Simulation summary

PBEsol gives a neutral vacancy on the Fe sublattice in Fe2O3 in R-3c (supercell size: 40 atoms, chemical potential limit: O-rich) a formation energy of -1.85 eV.

PBE predicts that a neutral vacancy on the W sublattice in NbWSe2Te2 in P3m1 (24-site supercell, all Δμ = 0 relative to the elemental phases) (remark: doubtful: it includes the strain energy of another functional's geometry) has a formation energy of 2.63 eV.

r2SCAN predicts that a neutral Ar interstitial in wurtzite SiGe in P63mc (36-atom cell, Si-rich) has a formation energy of 4.63 eV.

PET-OMat-S+D3(BJ) (machine-learned potential) predicts that a neutral vacancy on the Cd sublattice (site 3 of 3) in Cd3HgSe2Te2 in P3m1 (32-site supercell, all Δμ = 0 relative to the elemental phases) has a formation energy of 2.27 eV.